[r²SCAN] rhombohedral ZrTaC in R3m: wavenumber of the lowest-lying optical phonon at the Brillouin zone centre (negative if imaginary) = 155.6 cm-1